DFT results

* ScGe2(001) [Cmcm] deposited on K2PdCl4(111) [P4/mmm]: r²SCAN+rVV10 (remark: this method failed a lab check: work of separation) W_sep 1.13 J/m^2
* SnP3 on diamond(001): r²SCAN with HSE06 band edges (remark: this method failed its lab check) electron injection barrier 3.50 eV, hole injection barrier 1.80 eV